DFT results

According to GFN1-xTB (tight binding), InGaAlP<sub>3</sub> (P3m1) has a lowest zone-center optical phonon frequency (negative if imaginary) of 50.19 cm-1.
According to GGA-PBEsol, wurtzite MgTe (+4.5% equibiaxial strain in (10-10)) has a lowest zone-center optical phonon frequency (negative if imaginary) of 38.88 cm-1 and an average ε<sub>∞</sub> of 5.649.
According to GGA-PBEsol, Pb2SeTe (R-3m) has a lowest zone-center optical phonon frequency (negative if imaginary) of 46.33 cm-1.
According to PBE+D3(BJ), ordered WS<sub>0.5</sub>Se<sub>1.5</sub> (P3m1) (-1% axial strain in the [1-100] direction) has a lowest zone-center optical phonon frequency (negative if imaginary) of 27.69 cm-1, an average ε<sub>∞</sub> of 12.79 and a n<sub>avg</sub> (long-wavelength limit, mean over directions) of 3.577.
At the PET-OMat-S (machine-learned potential) level, Mo3Ni3Ge2Si (P-6) shows a lowest zone-center optical phonon frequency (negative if imaginary) of 112.5 cm-1.
At the r²SCAN level, fluorite-type CoSi<sub>2</sub> (-1% equibiaxial strain in (111)) shows a lowest zone-center optical phonon frequency (negative if imaginary) of 342.4 cm-1.
According to SevenNet-0 (machine-learned potential), Mg<sub>2</sub>CdCaO<sub>4</sub> (Cm) has a lowest zone-center optical phonon frequency (negative if imaginary) of 89.28 cm-1.
At the Stillinger-Weber (force field) level, ordered HgSe<sub>0.5</sub>Te<sub>0.5</sub> (R3m) (pressurized to 6 GPa) shows a lowest zone-center optical phonon frequency (negative if imaginary) of 40.58 cm-1.
At the PET-MAD-S 1.6 (machine-learned potential) level, NbTa2Si6 (C2/m) shows a lowest zone-center optical phonon frequency (negative if imaginary) of 120.7 cm-1.
According to GGA-PBEsol, In<sub>6</sub>PAs<sub>5</sub> (P3m1) (+2.4% equibiaxial strain in (0001)) (remark: doubtful: differences from other cells or methods may come from unequal k-meshes, smearings or other settings) has a lowest zone-center optical phonon frequency (negative if imaginary) of 28.04 cm-1.
At the PBE+D3(BJ) level, 4H-ZnS shows a lowest zone-center optical phonon frequency (negative if imaginary) of 58.08 cm-1.
According to GGA-PBE, Sc3Ga2N5 (I4/mmm) (on the lattice of Sc3In2N5) has a lowest zone-center optical phonon frequency (negative if imaginary) of -164.0 cm-1.
At the GGA-PBE level, a two-dimensional crystal of Sb<sub>2</sub>Te<sub>3</sub> (uniaxial ε = -0.8% along the shortest lattice translation) shows a lowest zone-center optical phonon frequency (negative if imaginary) of 44.48 cm-1.
According to PET-OMAD-S+D3(BJ) (machine-learned potential), ordered In<sub>0.75</sub>Ga<sub>0.25</sub>Se (P3m1) has a lowest zone-center optical phonon frequency (negative if imaginary) of 17.95 cm-1.
According to MACE-MPA-0 (machine-learned potential), RhCuAl<sub>2</sub> (Fm-3m) has a lowest zone-center optical phonon frequency (negative if imaginary) of 106.1 cm-1.
According to MACE-MPA-0 (machine-learned potential), Ga<sub>2</sub>PN (P-4m2) (pressurized to 4 GPa) has a lowest zone-center optical phonon frequency (negative if imaginary) of 107.0 cm-1.
At the GGA-PBEsol level, Sr<sub>3</sub>O<sub>2</sub>Se (P-3m1) shows a lowest zone-center optical phonon frequency (negative if imaginary) of 79.15 cm-1, an average ε<sub>∞</sub> of 4.852 and a n<sub>avg</sub> (long-wavelength limit, mean over directions) of 2.203.
According to GGA-PBE, HfSiO<sub>4</sub> (F-43m) (-1.6% equibiaxial strain in (001)) has a lowest zone-center optical phonon frequency (negative if imaginary) of -35.46 cm-1, an average ε<sub>∞</sub> of 2.234, a n<sub>avg</sub> (long-wavelength limit, mean over directions) of 1.495 and an optical birefringence (extraordinary minus ordinary) of 0.020. In the lab, unstrained HfSiO4 (phase not stated) shows an electronic permittivity of 3.8.
At the GGA-PBEsol level, GeSi3 (P-4m2) (-1% biaxial strain in the (100) plane) shows a lowest zone-center optical phonon frequency (negative if imaginary) of 109.9 cm-1.
According to PET-OMat-S (machine-learned potential), PdPtSi<sub>2</sub> (P2<sub>1</sub>/m) has a lowest zone-center optical phonon frequency (negative if imaginary) of 44.26 cm-1.
According to SevenNet-l3i5 (machine-learned potential), LuIn<sub>2</sub>GaO<sub>6</sub> (R3) has a lowest zone-center optical phonon frequency (negative if imaginary) of 116.7 cm-1.
At the r²SCAN level, a two-dimensional crystal of WS<sub>2</sub> shows a lowest zone-center optical phonon frequency (negative if imaginary) of 295.1 cm-1.
According to PET-MAD-S 1.6 (machine-learned potential), Ge4WPbO8 (P2/m) has a lowest zone-center optical phonon frequency (negative if imaginary) of -78.30 cm-1.
According to PET-OMAD-S+D3(BJ) (machine-learned potential), Y<sub>2</sub>Ga<sub>3</sub>Al<sub>2</sub>N<sub>7</sub> (R3m) has a lowest zone-center optical phonon frequency (negative if imaginary) of 64.29 cm-1.
At the GGA-PBEsol level, ordered Zr<sub>0.5</sub>Hf<sub>0.5</sub>O<sub>2</sub> (I-4m2) (+3% equibiaxial strain in (001)) shows a lowest zone-center optical phonon frequency (negative if imaginary) of 123.0 cm-1, an average ε<sub>∞</sub> of 4.344, a n<sub>avg</sub> (long-wavelength limit, mean over directions) of 2.084 and an optical birefringence (extraordinary minus ordinary) of -0.029.
At the GGA-PBEsol level, KAlMo2O8 (P-3m1) shows a lowest zone-center optical phonon frequency (negative if imaginary) of 39.32 cm-1, an average ε<sub>∞</sub> of 3.101, a n<sub>avg</sub> (long-wavelength limit, mean over directions) of 1.761 and an optical birefringence (extraordinary minus ordinary) of -0.046.
At the PET-MAD-S 1.6 (machine-learned potential) level, cuprite (Cu<sub>2</sub>O) (+3% axial strain in the [111] direction) shows a lowest zone-center optical phonon frequency (negative if imaginary) of 59.71 cm-1.
According to RPBE, SnO<sub>2</sub> (P4<sub>2</sub>/mnm) (with the lattice vectors of RuO<sub>2</sub>) has a lowest zone-center optical phonon frequency (negative if imaginary) of -190.2 cm-1.
According to GFN1-xTB (tight binding), GaP (R-3m) has a lowest zone-center optical phonon frequency (negative if imaginary) of 63.84 cm-1.
At the PET-OMAD-S (machine-learned potential) level, PbSnHgS<sub>3</sub> (I4mm) shows a lowest zone-center optical phonon frequency (negative if imaginary) of -41.22 cm-1.
According to DFT-LDA, Ag<sub>2</sub>YInSe<sub>4</sub> (I-4) has a lowest zone-center optical phonon frequency (negative if imaginary) of 20.33 cm-1.
According to GFN1-xTB (tight binding), hcp Rh (P63/mmc) (at 3 GPa) has a lowest zone-center optical phonon frequency (negative if imaginary) of 95.70 cm-1.